First-principles data

Q: What does SevenNet-0 (machine-learned potential) give for cubic Al$_{4}$Ir$_{7}$CoMn$_{4}$ (space group No. 215)?
A: The bulk modulus B$_{0}$ is 229 GPa.

Task: estimate the r²SCAN result for Cs2LiBiCl6 (space group Fm-3m).
Answer: polycrystalline Poisson's ratio ν (Hill average) 0.276, speed of sound (longitudinal, polycrystalline) 3.186 km s⁻¹, isotropic aggregate V$_{S}$ 1.771 km s⁻¹ and Θ$_{D}$ (elastic) 189.4 K

Task: estimate the PBEsol result for tetragonal Pt$_{7}$Mn (space group No. 139) (uniaxially strained by +1% along [110]).
Answer: magnetic moment per atom 0.55 μB per atom

Task: estimate the LDA result for tetragonal NbSr$_{2}$AlO$_{6}$ (space group No. 123) (P4/mmm atomic arrangement with 67% mixed pairs) (remark: doubtful: it includes the strain energy of another functional's geometry).
Answer: E − E(P4/mmm order, 33% unlike pairs) -14.01 meV/atom

Task: estimate the MS0 result for Sn6Ge5C (space group P3m1) (remark: doubtful: it includes the strain energy of another functional's geometry).
Answer: formation energy from the elements 0.36 eV/atom

Q: What does PBEsol give for Ni2Cu4Al (space group R3m) (-2.4% biaxial strain in the (0001) plane, other dimensions held)?
A: The mean nearest-neighbour distance is 2.461 Å, the smallest first-neighbour distance of aluminum is 2.414 Å and the longest Al bond length in the first coordination shell is 2.541 Å.

Task: estimate the Stillinger-Weber (force field) result for trigonal ZnCdS$_{2}$ (space group No. 156) (biaxially strained by -1% in the (0001) plane).
Answer: average volume per atom 21.9 A^3/atom

As measured, HfS2 (P-3m1) has a refractive index of 2.49.
Task: estimate the B3PW91 result for hexagonal HfS$_{2}$ (space group No. 187).
Answer: strong optical absorption onset E$_{onset}$ at 10 μm⁻¹ 2.375 eV, reflectance R at λ = 589 nm 25.91 %, RI at 193 nm 2.899 and extinction coefficient k at 193 nm 1.197

Q: What does PBEsol give for rhombohedral AlLuH$_{6}$ (space group No. 166) (at 4 gigapascals)?
A: The theoretical minimum vertical band gap is 2.517 eV.

Q: What does PET-OMat-S (machine-learned potential) give for trigonal InLi$_{6}$Ba$_{2}$ (space group No. 164)?
A: The average volume per atom is 28.8 A^3/atom.

Task: estimate the DD-r²SCANH result for monoclinic InAl$_{2}$Cu$_{4}$BS$_{8}$ (space group No. 5).
Answer: theoretical E$_{g}$ 2.75 eV

Task: estimate the rMS-RPBEl result for tetragonal Co$_{3}$FeSc$_{4}$ (space group No. 123).
Answer: average volume per atom 15.5 A^3/atom

Q: What does PBEsol give for orthorhombic CuNaSe (space group No. 67)?
A: The reciprocal of the direction-averaged inverse hole effective mass is 1.137 m_0, the polycrystalline shear modulus in the Voigt-Reuss-Hill approximation is 6.33 GPa, the Hill Young's modulus E$_{H}$ is 17.45 GPa, the polycrystalline Poisson's ratio ν (Hill average) is 0.378 and the speed of sound (longitudinal, polycrystalline) is 2.929 km s⁻¹.

Q: What does PET-OMat-S (machine-learned potential) give for rhombohedral Zn$_{2}$SbTi$_{3}$O$_{8}$ (space group No. 166)?
A: The elastic modulus C$_{44}$ is 57.72 GPa, the polycrystalline Poisson's ratio ν (Hill average) is 0.308, the speed of sound (longitudinal, polycrystalline) is 6.277 km s⁻¹, the isotropic aggregate V$_{S}$ is 3.309 km s⁻¹ and the Θ$_{D}$ (elastic) is 481.5 K.

Q: What does r²SCAN give for tetragonal HoSe (space group No. 139) (ε = +3% along [100], all other strain components zero)?
A: The magnetic moment per atom is 0.00 μB per atom.

Q: What does PBEsol give for monoclinic NiPd$_{6}$ (space group No. 12)?
A: The lowest optical phonon frequency at Γ (imaginary shown as negative) is 94.86 cm⁻¹.

Task: estimate the r²SCAN result for tetragonal YLaBa$_{8}$Se$_{10}$ (space group No. 75).
Answer: theoretical E$_{g}$ 0.00 eV

Experiment gives MoBaO4 (I41/a) an optical gap of 4.3 eV (scheelite, powder, solid-state synthesis at 900 C, crystallite size 154 nm, UV-Vis absorption).
Task: estimate the DD-r²SCANH result for tetragonal MoBaO$_{4}$.
Answer: theoretical E$_{g}$ 7.04 eV

Q: What does MACE-MPA-0 (machine-learned potential) give for Cu4MnTe3Se (space group Cm)?
A: The formation energy from the elements is -0.15 eV/atom.

Task: estimate the vdW-DF-cx result for RbHg2ScTe4 (space group I222).
Answer: theoretical minimum vertical band gap 1.673 eV

Q: What does HSE06 give for TaRh4Al5 (space group P4/mmm)?
A: The density of states N(E) averaged over approximately E$_{F}$ ± 0.2 eV is 0.210 states/eV per atom.

Task: estimate the PBEsol result for NbCo8 (space group I4/mmm) (remark: doubtful).
Answer: density of states N(E) averaged over approximately E$_{F}$ ± 0.2 eV 1.103 states/eV per atom

Q: What does GW (G₀W₀@r²SCAN) give for monoclinic SbS$_{2}$ (space group No. 12) (biaxially strained by -3% in the (001) plane)?
A: The theoretical minimum vertical band gap is 2.141 eV.

Task: estimate the SCAN+rVV10 result for ScIrCoGe (space group F-43m).
Answer: magnetic moment per atom 0.26 μB per atom

Task: estimate the PBEsol result for orthorhombic MoMg$_{2}$S$_{5}$ (space group No. 63) (at 15 gigapascals).
Answer: average volume per atom 15.7 A^3/atom

Q: What does PET-OMat-S (machine-learned potential) give for tetragonal Pt$_{3}$RuV$_{2}$Si$_{4}$ (space group No. 115) (at 15 gigapascals)?
A: The average volume per atom is 14.3 A^3/atom.

Q: What does LDA give for cubic CoRb$_{3}$H$_{6}$ (space group No. 225)?
A: The polycrystalline Poisson's ratio ν (Hill average) is 0.249, the speed of sound (longitudinal, polycrystalline) is 3.797 km s⁻¹, the isotropic aggregate V$_{S}$ is 2.196 km s⁻¹ and the Θ$_{D}$ (elastic) is 300.1 K.

Q: What does PET-MAD-S 1.6 (machine-learned potential) give for rhombohedral Sn$_{2}$Ca$_{3}$GeF$_{18}$ (space group No. 155)?
A: The formation energy from the elements is -3.31 eV/atom.

Task: estimate the BEEF-vdW result for orthorhombic RuTa (space group No. 74) (remark: doubtful: it includes the strain energy of another functional's geometry).
Answer: formation energy from the elements -0.24 eV/atom

Task: estimate the r²SCAN result for SnMoSe4 (space group Cm).
Answer: density of states N(E) averaged over approximately E$_{F}$ ± 0.2 eV 0.410 states/eV per atom

Task: estimate the HSE06 result for BeMg3TeS3 (space group Amm2).
Answer: theoretical minimum vertical band gap 3.057 eV and 50th-percentile optical transition energy 7.509 eV

Task: estimate the PBEsol result for rhombohedral Sn$_{6}$AuPd (space group No. 148).
Answer: average volume per atom 24.3 A^3/atom